DFT results

isolated neutral Ge–Ge diatomic system, lowest unrestricted SCF solution located by scalar-relativistic r²SCAN -> net number of unpaired electrons at 1.2 Å 0.00, net number of unpaired electrons at 1.3 Å 0.00, net number of unpaired electrons at 1.4 Å 0.00, net number of unpaired electrons at 1.5 Å 0.00, net number of unpaired electrons at 1.6 Å 0.00, net number of unpaired electrons at 1.8 Å 2
an isolated pair of neutral Xe and Tl atoms, lowest electronic state found, spin-unrestricted by scalar-relativistic LDA (remark: unlike r2SCAN's) -> net number of unpaired electrons at 0.8 Å 3
isolated neutral Rh–In atom pair, lowest unrestricted SCF solution located by scalar-relativistic CCSD(T) (remark: unlike r2SCAN's) -> net number of unpaired electrons at 1 Å 0.00, net number of unpaired electrons at 1.2 Å 0.00
an isolated pair of neutral Ca and Hf atoms, lowest electronic state found, spin-unrestricted by scalar-relativistic Hartree-Fock (remark: unlike r2SCAN's) -> net number of unpaired electrons at 0.35 Å 4, net number of unpaired electrons at 1.1 Å 4, net number of unpaired electrons at 2.2 Å 2, net number of unpaired electrons at 2.4 Å 2, net number of unpaired electrons at 2.6 Å 2, net number of unpaired electrons at 2.8 Å 2
isolated neutral Ne–Nb atom pair, lowest unrestricted SCF solution located by scalar-relativistic CCSD(T) (remark: unlike r2SCAN's) -> net number of unpaired electrons at 1.4 Å 3, net number of unpaired electrons at 1.5 Å 3, net number of unpaired electrons at 1.6 Å 3
isolated neutral Tc–Sn atom pair, lowest unrestricted SCF solution located by scalar-relativistic r²SCAN -> net number of unpaired electrons at 0.9 Å 1, net number of unpaired electrons at 1 Å 1, net number of unpaired electrons at 1.1 Å 1, net number of unpaired electrons at 1.2 Å 1, net number of unpaired electrons at 1.3 Å 1, net number of unpaired electrons at 1.4 Å 1
an isolated pair of neutral C and Y atoms, lowest electronic state found, spin-unrestricted by scalar-relativistic r²SCAN -> net number of unpaired electrons at 0.9 Å 1, net number of unpaired electrons at 1 Å 1, net number of unpaired electrons at 1.1 Å 1, net number of unpaired electrons at 1.2 Å 1, net number of unpaired electrons at 1.3 Å 1, net number of unpaired electrons at 1.4 Å 1
isolated neutral H–Rb atom pair, lowest unrestricted SCF solution located by scalar-relativistic ωB97M-V (remark: unlike r2SCAN's) -> net number of unpaired electrons at 0.7 Å 0.00
isolated neutral Sn–Cs atom pair, lowest unrestricted SCF solution located by scalar-relativistic PBE0 (remark: unlike r2SCAN's) -> net number of unpaired electrons at 0.7 Å 3
isolated neutral Zr–Bi atom pair, lowest unrestricted SCF solution located by scalar-relativistic LDA (remark: unlike r2SCAN's) -> net number of unpaired electrons at 0.4 Å 1, net number of unpaired electrons at 1.8 Å 1, net number of unpaired electrons at 2 Å 1
an isolated pair of neutral V and Zr atoms, lowest electronic state found, spin-unrestricted by scalar-relativistic MP2 (remark: unlike r2SCAN's) -> net number of unpaired electrons at 2 Å 1
an isolated pair of neutral Kr and Rh atoms, lowest electronic state found, spin-unrestricted by scalar-relativistic MP2 (remark: unlike r2SCAN's) -> net number of unpaired electrons at 3 Å 1
isolated neutral B–Ni atom pair, lowest unrestricted SCF solution located by scalar-relativistic PBE0 (remark: unlike r2SCAN's) -> net number of unpaired electrons at 0.25 Å 1, net number of unpaired electrons at 0.3 Å 1
isolated neutral P–Pd atom pair, lowest unrestricted SCF solution located by scalar-relativistic MP2 (remark: unlike r2SCAN's) -> net number of unpaired electrons at 0.3 Å 1, net number of unpaired electrons at 1.5 Å 1, net number of unpaired electrons at 1.6 Å 1, net number of unpaired electrons at 1.8 Å 1, net number of unpaired electrons at 2 Å 1
isolated neutral Sr–Mo atom pair, lowest unrestricted SCF solution located by scalar-relativistic r²SCAN -> net number of unpaired electrons at 2.8 Å 6, net number of unpaired electrons at 3 Å 6
isolated neutral Y–La atom pair, lowest unrestricted SCF solution located by scalar-relativistic ωB97M-V (remark: unlike r2SCAN's) -> net number of unpaired electrons at 1.8 Å 0.00